Computed values

compound; system; theory; remark; ΔE_seg from a substitutional site in bulk CuAl2 (negative = attractive) [eV]
Ru substitutional for Al at the θ-CuAl2 (211) twin boundary; substituting for Al 0.8 Å from the boundary plane, one solute atom per 0.74 nm²; r2SCAN; "not checked against measurements; the solute relaxes over 1 Å off that site"; -0.90